Computed values

[optB86b-vdW] Ti1 W7 (R3̄m, rhombohedral): crystal density = 17.55 g/cm³, decomposition energy (negative if stable) = 6 meV atom⁻¹, density of states at the Fermi energy = 0.45 per eV per atom
[r2SCAN] Y3As2Te (C2/m): crystal density = 5.76 g/cm³, decomposition energy (negative if stable) = 15 meV atom⁻¹, cohesion energy = 5.18 eV/atom, density of states at the Fermi energy = 0.29 per eV per atom
[r2SCAN] cesium aluminate (CsAlO₂) (Fd3̄m, cubic), NSP calculation: crystal density = 4.74 g/cm³
[r2SCAN] zinc-blende Sn₀.₅Ge₀.₅: crystal density = 5.52 g/cm³, decomposition energy (negative if stable) = 30 meV atom⁻¹, cohesion energy = 3.54 eV/atom, density of states at the Fermi energy = 0.00 per eV per atom
[r2SCAN] Co4 Cu1 Ti3 (R3̄m, rhombohedral): crystal density = 7.35 g/cm³, decomposition energy (negative if stable) = 29 meV atom⁻¹, cohesion energy = 4.88 eV/atom, density of states at the Fermi energy = 0.43 per eV per atom
[r2SCAN] Cu5 P2 Sr1 (Immm, orthorhombic): crystal density = 6.48 g/cm³, decomposition energy (negative if stable) = 57 meV atom⁻¹, cohesion energy = 3.87 eV/atom, density of states at the Fermi energy = 0.29 per eV per atom
[r2SCAN] Al8 Zn1 (I4/mmm, tetragonal): crystal density = 3.30 g/cm³, decomposition energy (negative if stable) = 18 meV atom⁻¹, cohesion energy = 3.35 eV/atom, density of states at the Fermi energy = 0.32 per eV per atom
[r2SCAN] Al3 C1 Hf5 (P6₃/mcm, hexagonal): crystal density = 10.09 g/cm³, decomposition energy (negative if stable) = 71 meV atom⁻¹, cohesion energy = 6.10 eV/atom, density of states at the Fermi energy = 0.67 per eV per atom
[r2SCAN+U+rVV10] Li3CuO2F2 (Cmmm): crystal density = 3.79 g/cm³, decomposition energy (negative if stable) = 33 meV atom⁻¹
[PBEsol] La1 Pd5 (P6/mmm, hexagonal): crystal density = 10.35 g/cm³, decomposition energy (negative if stable) = -22 meV atom⁻¹, density of states at the Fermi energy = 0.98 per eV per atom
[r2SCAN] Hf6ON (R-3): crystal density = 13.25 g/cm³, decomposition energy (negative if stable) = 4 meV atom⁻¹, cohesion energy = 6.98 eV/atom, density of states at the Fermi energy = 0.36 per eV per atom
[r2SCAN+D4] Nb3 Ta4 (R3̄m, rhombohedral): crystal density = 13.25 g/cm³, decomposition energy (negative if stable) = 8 meV atom⁻¹, density of states at the Fermi energy = 1.26 per eV per atom
[r2SCAN] HoRh6Ge4 (P-6m2): crystal density = 10.58 g/cm³, decomposition energy (negative if stable) = -37 meV atom⁻¹, density of states at the Fermi energy = 0.35 per eV per atom
[r2SCAN] Ba1 Bi1 Hg2 (Fm3̄m, cubic): crystal density = 9.90 g/cm³, cohesion energy = 1.87 eV/atom, density of states at the Fermi energy = 0.65 per eV per atom
[r2SCAN] In1 Pt1 Sr1 (Pnma, orthorhombic): crystal density = 8.98 g/cm³, decomposition energy (negative if stable) = -16 meV atom⁻¹, cohesion energy = 4.17 eV/atom, density of states at the Fermi energy = 0.48 per eV per atom
[r2SCAN] Mg3CdS4 (Pmn21): crystal density = 2.80 g/cm³, decomposition energy (negative if stable) = 15 meV atom⁻¹, cohesion energy = 3.69 eV/atom
[r2SCAN+rVV10] Be1 S5 Zn4 (I4̄m2, tetragonal): crystal density = 3.91 g/cm³, decomposition energy (negative if stable) = 21 meV atom⁻¹, cohesion energy = 3.61 eV/atom
[r2SCAN] Y3TiN4 (Cmmm): crystal density = 5.84 g/cm³, decomposition energy (negative if stable) = 126 meV atom⁻¹, cohesion energy = 6.35 eV/atom, density of states at the Fermi energy = 0.19 per eV per atom
[r2SCAN+rVV10] Bi1 In2 Te1 (R3̄m, rhombohedral): crystal density = 7.87 g/cm³, decomposition energy (negative if stable) = 49 meV atom⁻¹, cohesion energy = 2.76 eV/atom, density of states at the Fermi energy = 0.36 per eV per atom
[r2SCAN] Ca4 O6 Pt1 (R3̄c, rhombohedral): crystal density = 5.34 g/cm³, decomposition energy (negative if stable) = 5 meV atom⁻¹, cohesion energy = 5.40 eV/atom
[r2SCAN] CaRhBi2 (P4/nmm): crystal density = 9.00 g/cm³, decomposition energy (negative if stable) = 30 meV atom⁻¹, cohesion energy = 3.57 eV/atom, density of states at the Fermi energy = 0.45 per eV per atom
[r2SCAN+rVV10] ordered Hg₀.₈Zn₀.₂Se (R3m, rhombohedral): crystal density = 7.58 g/cm³, decomposition energy (negative if stable) = 39 meV atom⁻¹, cohesion energy = 2.13 eV/atom
[r2SCAN] Ca3ScPd4 (P4/mmm): crystal density = 5.96 g/cm³, decomposition energy (negative if stable) = 10 meV atom⁻¹, cohesion energy = 4.06 eV/atom, density of states at the Fermi energy = 0.45 per eV per atom
[r2SCAN+U] Ba1 Mn2 O4 (Pbcm, orthorhombic): crystal density = 5.55 g/cm³, decomposition energy (negative if stable) = 63 meV atom⁻¹